{"compound": "alpha-alumina", "system": "vacant Al site adjacent to Al-site C (Va_Al–C_Al), charge 0, spin 1, about C1 symmetry, nucleus: O with 4 Al at 1.85 to 2.07 Å, 2.45 Å from the atom with the most spin", "method": "r2SCAN on HSE06 geometries", "remark": "the ground state is unsure", "net spin within the atom's Voronoi cell [electrons]": 0.148}
{"compound": "amorphous SiO2 with 4.1 OH/nm²", "system": "MoO2Cl2 adsorbed on a full inhibitor layer of pinacolborane (bound by HBpin + H* → BC6H12O2* + H2; 2.8 per nm²), less one molecule per cell,, 1.45 nm² supercell", "method": "r2SCAN+rVV10", "remark": "not checked against measurements; one patch of a glass that a learned potential made; the slab has a lower form", "molecular ΔE_ads (negative for binding) [eV]": -0.64}
{"compound": "Pt on S's site in free-standing monolayer 1T-PtS2", "method": "rev-vdW-DF2", "most stable charge state for EF at midgap [e]": 0.00}
{"compound": "As substituting for Si at the Σ7 (321)[-111] symmetric tilt grain boundary in diamond-cubic Si", "system": "substituting for Si 0.9 Å from the boundary plane, charge 0, one solute atom per 1.66 nm²", "method": "r²SCAN", "remark": "not checked against measurements; a carrier is delocalized, so it depends on the cell's size", "energy change on moving the solute from a substitutional site in bulk Si to the segregation site [eV]": -0.15}
{"compound": "single Si vacancy in the near-interface region of Si3N4 on (001)-oriented Si", "system": "1.1 Å into Si from interface 2, site bonded to 2 N and 2 Si", "method": "HSE", "remark": "one site in one model; this method missed its lab check", "isotropic Si-29 hyperfine coupling constant of the atom with the largest spin density, charge state -1 [MHz]": -419.2}
{"compound": "dissociative attachment of a free electron to GeH2I2 (gas phase, products GeH2I⁻ and I)", "method": "r2SCAN-D4//ωB97X-D3(BJ)", "remark": "not checked against measurements", "thermochemical threshold at 0 K [eV]": 0.21}
{"compound": "low-density a-InGaZnO4 model with ρ = 4.75 g·cm⁻³", "system": "Zn atom (bonded to 4 O at 1.92 to 2.02 Å), quenched sample no. 5, free of defects", "method": "r²SCAN", "remark": "such values missed their lab check; a learned potential made the glass", "C_Q (e²qQ/h) of ⁶⁷Zn [MHz]": -5.9, "EFG asymmetry parameter η": 0.87}
{"compound": "non-crystalline In–Ga–Zn oxide with [In]:[Ga]:[Zn] = 2:1:2", "system": "In atom (bonded to 5 O; 3.61 Å from the defect) at an O vacancy holding one H (charge -1; as H on metal; the missing O was bonded to 1 In, 1 Ga and 1 Zn; nearest metals Ga at 1.9 Å, Zn at 1.9 Å, In at 2.2 Å, In at 3.5 Å and Ga at 3.5 Å)", "method": "r²SCAN", "remark": "not checked against measurements; a learned potential made the glass; it may ionize in a larger cell; metals trap two of the electrons, and in HSE06 such forms are almost never as stable as charge +1; without the cell's charged background, about 0.2 eV higher per unit of positive charge; with the core hole its sign may differ", "initial-state In 1s core-level binding energy shift relative to the In average in the defect-free film [eV]": 0.34, "In 1s BE shift (initial state only, same atom, defective minus pristine) [eV]": -0.09}
{"compound": "H2 adsorbed on the Ni(111) surface", "method": "detailed balance with unit sticking on rev-vdW-DF2", "remark": "this method missed its lab check on binding energies", "common logarithm of the desorption rate coefficient k_des in s⁻¹ at 200 °C": 11.8, "common logarithm of the desorption rate coefficient k_des in s⁻¹ at 300 °C": 12.2, "common logarithm of the desorption rate coefficient k_des in s⁻¹ at 400 °C": 12.4}
{"compound": "amorphous HfO2 at zero adsorbate coverage", "system": "ligand transfer O* + SO2Cl2 → O-SO2Cl* + Cl*, which hands Cl to a top Hf atom (originally bonded to 5 O), 1.19 nm² surface cell", "method": "transition-state theory on r2SCAN+rVV10", "remark": "not checked against measurements; one patch of a glass that a learned potential made", "common logarithm of the elementary-step rate constant in s⁻¹ at 150 °C, referenced to the adsorbed state": 7.7, "common logarithm of the elementary-step rate constant in s⁻¹ at 250 °C, referenced to the adsorbed state": 8.5, "common logarithm of the elementary-step rate constant in s⁻¹ at 350 °C, referenced to the adsorbed state": 9.1}
{"compound": "clean (110) surface of tungsten", "system": "reaction BuCHCH2 → C6H11* + H* (by C-H scission; BuCHCH2 = 1-hexene), 1.13 nm² supercell", "method": "RPBE//r2SCAN+rVV10", "remark": "not checked against measurements", "energy change of reaction from isolated reactants to adsorbed products [eV]": -0.77}
{"compound": "lone lithium atom on a free-standing one-layer 1H-MoTe2 membrane with one missing Te atom in the top face", "method": "r2SCAN+rVV10", "remark": "this method missed its lab check", "E_ads at the most favorable site, referenced to the isolated atom, positive for binding [eV]": 2.62, "saddle-point energy for permeation relative to the free atom [eV]": -0.16, "lowest-energy-site energy with respect to bulk lithium [eV]": -1.00, "energy of the penetration transition state referenced to bulk Li [eV]": 1.46, "energy change from an adatom on the pristine sheet to the most stable site [eV]": -1.13, "relative energy of the pass-through transition state (zero: adatom on pristine sheet) [eV]": 1.33}